Calculated properties

| crystal | case | method | remark | result |
|---|---|---|---|---|
| V_Si near the interface of Hf₀.₅Zr₀.₅O₂ over SiO₂ on Si(001) | 7.2 Å into the silicon beneath its SiO₂-covered top (001) surface (interface 1), position bonded to 4 Si | r2SCAN | one site in one model; a nearby site is lower; a lower state of another sort isn't counted; the same calculation in HSE06 missed its lab check | Fermi energy relative to the Si VBM at which charge states +1 and 0 are equally stable 0.09 eV |
| Si–O bond cleavage in Si(OH)F₂-OSiH₃ (SiO₂ cluster model) by acetic acid in aqueous solution | plus 3 explicit H2O, etchant conc. 1 M, proceeding associatively | r2SCAN-D4/SMD//B3LYP-D4 | this method missed its lab check | Gibbs free energy of the product complex relative to the separated reactants at 25 °C 37.8 kJ/mol |
| shorted thin-film capacitor of wurtzite-structured Al₀.₆₇Sc₀.₃₃N(0001) with Ti-terminated TiN(111) as top and bottom electrodes | 8 cation planes thick, ordered alloy with zigzag chains of the rarer cation, rock-salt TiN strained to fit the film, abrupt single-domain model, polarized from bottom to top, with one N vacancy in the outermost layer at the top interface, one per 55 Å², neutral cell, planes counted from the interface that the polarization points away from | r2SCAN+rVV10 | not checked against measurements; the electrode is strained by up to 5.6% | mean net Bader charge on the cations of cation layer 7 2.21 e; mean net Bader charge on the cations of cation layer 8 1.39 e |
| amorphous In-Ga-Zn oxide (In:Ga:Zn = 5:1:3) | In atom (bonded to 5 O; 3.16 Å from the defect) at interstitial H (charge -1; as H on metal; nearest metals Zn at 1.7 Å, In at 1.9 Å, Zn at 2.6 Å, In at 3.2 Å and In at 3.3 Å) | HSE06 on r2SCAN geometries | such values missed their lab check, which had only other elements; a learned potential made the glass; usually not the lowest form at this charge; includes a lasting rearrangement of the glass | ¹¹⁵In nuclear quadrupole coupling constant (C_Q) -256 MHz |